{"formula": "monoclinic LiPbOI(010) surface", "sg": "C2/m", "case": "film 6.1 angstroms in thickness", "xc": "PBE", "mean distance to the nearest neighbour [Å]": 2.146, "distance between the film's outermost nuclei [Å]": 5.296, "shortest distance between two atoms [Å]": 1.793}
{"formula": "monoclinic Mg3WO6", "sg": "P2_1/c", "xc": "PBEsol", "volume [Å³/atom]": 10.2}
{"formula": "D019 Mg3Sn(0001) surface", "case": "film 15.6 angstroms in thickness", "xc": "PBEsol", "mean distance to the nearest neighbour [Å]": 3.107, "distance between the film's outermost nuclei [Å]": 12.96, "shortest distance between two atoms [Å]": 3.088}
{"formula": "tetragonal InGaScSb3", "sg": "I4mm", "xc": "r²SCAN", "density of states within about 0.4 eV of the Fermi level [states/eV per atom]": 0.426}